Computed values

We ran ωB97M-V/SMD//B3LYP-D4 on the Ti-N bond-breaking reaction in wet etching of an oxidized titanium nitride surface (modeled as the cluster Ti(OH)3-NHTi(OH)3) by aqueous H2SO4 (pathway with the new ligand coordinating to the metal first, 3 additional explicit waters, preformed etchant complex at 1 mol/L) (remark: this method missed its lab check; the metal has fewer neighbors than in many solids, so may react far more easily than its film; the metal may hold too few waters; ωB97M-V's barriers on metals are below measured ones; forms with a further bridge, which can be much lower, were left out) and found that its Gibbs energy barrier at 25 °C (largest rise from the reactants or any minimum reached first) is 29.5 kJ/mol and its log10 of the Eyring rate per bond in s⁻¹ (25 °C, 1 mol/L of preassociated etchant) is 7.6. We ran LC-ωPBE-D3(BJ)/SMD//B3LYP-D4 on the oxidation of the Ge–Si bond in the SiGe cluster model GeH(SiH3)2-SiH3 by ClO⁻ in water (extra explicit H2O: 3, etchant: 1 mol/L, reaction type: multistep oxidation) (remark: this method missed its lab check; only the oxidant's O transfer was searched, and its Cl transfer may be much faster; ωB97M-V's barriers for Ge and SiGe are far above those from measured etch rates) and found that its Gibbs energy barrier at 25 °C (largest rise from the reactants or any minimum reached first) is 70.9 kJ/mol and its log10 of the Eyring rate per bond in s⁻¹ (25 °C, 1 mol/L of etchant) is 0.4. When Si-H bond cleavage in Si(OSiH3)2(SiH3)-H (cluster model of Si native oxide) by aqueous HF2⁻ (3 additional explicit water molecules, 1 M etchant, associative mechanism) is calculated with PBE0-D3(BJ)/SMD//B3LYP-D4 (remark: this method missed its lab check), the Gibbs energy barrier at 25 °C (largest rise from the reactants or any minimum reached first) is 60.8 kJ/mol and the log10 of the Eyring rate per bond in s⁻¹ (25 °C, 1 mol/L of etchant) is 2.1. When Al–O bond cleavage in Al(OH)2(H2O)-OAl(OH)2(H2O) (a cluster model of Al2O3) by H2PO4⁻ in aqueous solution (1 M etchant, 3 more waters treated explicitly, bond from the metal to the incoming group forms first) is calculated with PBE0-D3(BJ)/SMD//B3LYP-D4 (remark: this method missed its lab check; the metal has fewer neighbors than in many solids, so may react far more easily than its film; the metal may hold too few waters; ωB97M-V's barriers on metals are below measured ones; forms with a further bridge, which can be much lower, were left out), the Gibbs energy barrier at 25 °C (largest rise from the reactants or any minimum reached first) is 22.5 kJ/mol and the log10 of the Eyring rate per bond in s⁻¹ (25 °C, 1 mol/L of etchant) is 8.9. When the aqueous cleavage of the Mo-O bond of MoO2(OH)-OMoO2OH (a cluster model of MoO3) by H3PO4 (3 further explicit waters, etchant at 1 mol/L, a path on which the metal first binds the new group) is calculated with ωB97M-V/C-PCM//B3LYP-D4 (remark: this method missed its lab check; the metal has fewer neighbors than in many solids, so may react far more easily than its film; the metal may hold too few waters; ωB97M-V's barriers on metals are below measured ones; forms with a further bridge, which can be much lower, were left out), the Gibbs energy barrier at 25 °C (largest rise from the reactants or any minimum reached first) is 43.4 kJ/mol and the log10 of the Eyring rate per bond in s⁻¹ (25 °C, 1 mol/L of etchant) is 5.2. When the aqueous hydrolysis of the silicon model compound Si(OH)3-SiF3 at the Si-Si bond (3 additional explicit water molecules, pure water, associative mechanism) is calculated with PBE0-D3(BJ)/SMD//B3LYP-D4 (remark: this method missed its lab check), the Gibbs energy barrier at 25 °C (largest rise from the reactants or any minimum reached first) is 58.8 kJ/mol and the log10 of the Eyring rate per bond in s⁻¹ (25 °C, in pure water) is 2.5. We ran PBE0-D3(BJ)/SMD//B3LYP-D4 on the aqueous oxidation of the Si-Si bond of SiH(NH2)2-SiH3 (a cluster model of silicon-rich nitride) by peracetic acid (extra explicit H2O: 3, etchant: 1 mol/L, reaction type: multistep oxidation) (remark: this method missed its lab check) and found that its Gibbs energy barrier at 25 °C (largest rise from the reactants or any minimum reached first) is 32.2 kJ/mol and its log10 of the Eyring rate per bond in s⁻¹ (25 °C, 1 mol/L of etchant) is 7.1. We ran ωB97M-V/C-PCM//B3LYP-D4 on the hydrolysis of the Si-H bond of SiH(GeH3)(OH)-H (SiGe cluster model) in water (3 additional explicit water molecules, pure water, associative mechanism) (remark: this method missed its lab check) and found that its Gibbs energy barrier at 25 °C (largest rise from the reactants or any minimum reached first) is 108.2 kJ/mol and its log10 of the Eyring rate per bond in s⁻¹ (25 °C, in pure water) is -6.2. We ran DLPNO-CCSD(T)/CBS//B3LYP-D4 plus ωB97M-V/SMD solvation on acid hydrolysis of the Si–C bond in the low-k organosilicate cluster model Si(CH3)(OH)2-CH3 by aqueous H3O⁺ (1 M etchant, +3 explicit H2O, dissociative route) (remark: this method missed its lab check; probably too high, as the hydronium must stay beside the bond) and found that its Gibbs energy barrier at 25 °C (largest rise from the reactants or any minimum reached first) is 171.1 kJ/mol and its log10 of the Eyring rate per bond in s⁻¹ (25 °C, 1 mol/L of etchant) is -17.2. We ran ωB97M-V/C-PCM//B3LYP-D4 on the aqueous cleavage of the Si-N bond of SiF3-NHCH3 (a cluster model of SiCN) by OH⁻ (3 further explicit waters, etchant at 1 mol/L, an alternative to the lowest path found, associative path) (remark: this method missed its lab check; ωB97M-V's Si-N barriers are far below those from measured etch rates) and found that its Gibbs energy barrier at 25 °C (largest rise from the reactants or any minimum reached first) is 42.8 kJ/mol. We ran DLPNO-CCSD(T)/CBS//B3LYP-D4 plus ωB97M-V/SMD solvation on the aqueous oxidation of the Si-Sb bond of SiH2(OH)-SbH2 (a cluster model of antimony-doped silicon) by ClO⁻ (1 M etchant, 3 extra explicit solvent waters, competing path to the lowest found, oxidation in multiple steps) (remark: this method missed its lab check; only the oxidant's O transfer was searched, and its Cl transfer may be much faster) and found that its Gibbs energy barrier at 25 °C (largest rise from the reactants or any minimum reached first) is 39.3 kJ/mol. We ran ωB97M-V/C-PCM//B3LYP-D4 on the aqueous oxidation of the Ge-Si bond of Ge(SiH3)2(OH)-SiH3 (a cluster model of SiGe) by ClO⁻ (3 further explicit waters, etchant at 1 mol/L, an alternative to the lowest path found, one-step oxidation) (remark: this method missed its lab check; only the oxidant's O transfer was searched, and its Cl transfer may be much faster; ωB97M-V's barriers for Ge and SiGe are far above those from measured etch rates) and found that its Gibbs energy barrier at 25 °C (largest rise from the reactants or any minimum reached first) is 33.0 kJ/mol. When H3PO4-induced splitting of Si(OSiH3)(OH)2-OH (SiO2 model cluster) at its Si–O bond with H3O⁺ as co-reactant under aqueous conditions (3 additional explicit water molecules, 1 M preassociated etchant, alternative associative pathway, not the lowest path found) is calculated with ωB97M-V/C-PCM//B3LYP-D4 (remark: this method missed its lab check), the Gibbs energy barrier at 25 °C (largest rise from the reactants or any minimum reached first) is 72.8 kJ/mol. We ran ωB97M-V/C-PCM//B3LYP-D4 on HF-induced splitting of NbO(OH)2-ONbO(OH)2 (Nb2O5 model cluster) at its Nb–O bond with H3O⁺ as co-reactant under aqueous conditions (3 additional explicit water molecules, 1 M pre-associated etchant, alternative to the lowest pathway found, incoming group binds to the metal first) (remark: this method missed its lab check; rough, as a constrained structure stands in for a saddle; a structure keeps a stray imaginary mode; the metal has fewer neighbors than in many solids, so may react far more easily than its film; the metal may hold too few waters; ωB97M-V's barriers on metals are below measured ones; forms with a further bridge, which can be much lower, were left out) and found that its Gibbs energy barrier at 25 °C (largest rise from the reactants or any minimum reached first) is 55.0 kJ/mol. When the aqueous-phase H2O2 oxidation of the Si(OH)3-SiH(SiH3)2 cluster model of Si at its Si-Si bond (extra explicit H2O: 3, etchant: 1 mol/L, reaction type: multistep oxidation) is calculated with r2SCAN-D4/SMD//B3LYP-D4 (remark: this method missed its lab check), the Gibbs energy barrier at 25 °C (largest rise from the reactants or any minimum reached first) is 61.8 kJ/mol and the log10 of the Eyring rate per bond in s⁻¹ (25 °C, 1 mol/L of etchant) is 2.0. When Ga–P bond cleavage in Ga(OH)2(H2O)-PH2 (a cluster model of GaP) by H3PO4 in aqueous solution (1 M etchant, 4 more waters treated explicitly, bond from the metal to the incoming group forms first) is calculated with PBE0-D3(BJ)/SMD//B3LYP-D4 (remark: this method missed its lab check; the metal has fewer neighbors than in many solids, so may react far more easily than its film; the metal may hold too few waters; ωB97M-V's barriers on metals are below measured ones), the Gibbs energy barrier at 25 °C (largest rise from the reactants or any minimum reached first) is 62.3 kJ/mol and the log10 of the Eyring rate per bond in s⁻¹ (25 °C, 1 mol/L of etchant) is 1.9. When the aqueous oxidation of the Ge-Ge bond of GeH-Ge at a corner of a ten-atom cage cut from germanium and capped with H, as on a (111) face (a cluster model of germanium) by HO2⁻ (3 extra explicit H2O, [etchant] = 1 M, one-step oxidation, not the lowest path found) is calculated with r2SCAN-D4/SMD//B3LYP-D4 (remark: this method missed its lab check; ωB97M-V's barriers for Ge and SiGe are far above those from measured etch rates), the Gibbs energy barrier at 25 °C (largest rise from the reactants or any minimum reached first) is 74.5 kJ/mol. When the aqueous reaction of water with the SiGe model cluster Si(GeH3)(OH)2-GeH3 that breaks the Si–Ge bond (no further explicit waters, etchant at 1 mol/L, an alternative to the lowest path found, direct path with no adduct) is calculated with LC-ωPBE-D3(BJ)/SMD//B3LYP-D4 (remark: this method missed its lab check; ωB97M-V's barriers for Ge and SiGe are far above those from measured etch rates), the Gibbs energy barrier at 25 °C (largest rise from the reactants or any minimum reached first) is 146.4 kJ/mol. When the NH3-assisted oxidation by H2O2 in water of the Si-Ge bond in a Si(GeH3)2(OH)-GeH3 cluster representing SiGe (stepwise oxidation by 1 molar preassociated etchant with 3 added explicit waters) is calculated with r2SCAN-D4/SMD//B3LYP-D4 (remark: this method missed its lab check; ωB97M-V's barriers for Ge and SiGe are far above those from measured etch rates), the Gibbs energy barrier at 25 °C (largest rise from the reactants or any minimum reached first) is 61.4 kJ/mol and the log10 of the Eyring rate per bond in s⁻¹ (25 °C, 1 mol/L of preassociated etchant) is 2.0. When the aqueous hydrolysis of the silicon model compound Si(SiH3)F2-SiH3 at the Si-Si bond (no-adduct direct mechanism, +1 explicit H2O, neat water) is calculated with ωB97M-V/C-PCM//B3LYP-D4 (remark: this method missed its lab check), the Gibbs energy barrier at 25 °C (largest rise from the reactants or any minimum reached first) is 120.3 kJ/mol and the log10 of the Eyring rate per bond in s⁻¹ (25 °C, in pure water) is -8.3. We ran PBE0-D3(BJ)/SMD//B3LYP-D4 on Ta–O bond cleavage in TaO(OH)2-OTaO(OH)2 (a cluster model of Ta2O5) by H3PO4 in aqueous solution (1 M etchant, 3 more waters treated explicitly, bond from the metal to the incoming group forms first) (remark: this method missed its lab check; the metal has fewer neighbors than in many solids, so may react far more easily than its film; the metal may hold too few waters; ωB97M-V's barriers on metals are below measured ones; forms with a further bridge, which can be much lower, were left out) and found that its Gibbs energy barrier at 25 °C (largest rise from the reactants or any minimum reached first) is 57.7 kJ/mol. When the aqueous cleavage of the Ge-Ge bond of GeH-Ge at a corner of a ten-atom cage cut from germanium and capped with H, as on a (111) face (a cluster model of germanium) by water (3 additional explicit water molecules, pure water, direct pathway without an adduct) is calculated with PBE0-D3(BJ)/SMD//B3LYP-D4 (remark: this method missed its lab check; rough, as its top isn't a saddle; ωB97M-V's barriers for Ge and SiGe are far above those from measured etch rates), the Gibbs energy barrier at 25 °C (largest rise from the reactants or any minimum reached first) is 168.7 kJ/mol and the log10 of the Eyring rate per bond in s⁻¹ (25 °C, in pure water) is -16.8. When HF2⁻ attack on Si(OH)3-OH in aqueous solution with Si–O bond cleavage (6 additional explicit water molecules, 1 M etchant, associative mechanism) is calculated with LC-ωPBE-D3(BJ)/SMD//B3LYP-D4 (remark: this method missed its lab check), the Gibbs energy barrier at 25 °C (largest rise from the reactants or any minimum reached first) is 54.0 kJ/mol and the log10 of the Eyring rate per bond in s⁻¹ (25 °C, 1 mol/L of etchant) is 3.3. When the aqueous-phase H2O + SiH3-SiH3 step cleaving the Si-Si bond (cluster representation of silicon) (4 additional explicit water molecules, pure water, associative mechanism) is calculated with ωB97M-V/C-PCM//B3LYP-D4 (remark: this method missed its lab check), the Gibbs energy barrier at 25 °C (largest rise from the reactants or any minimum reached first) is 140.3 kJ/mol and the log10 of the Eyring rate per bond in s⁻¹ (25 °C, in pure water) is -11.8.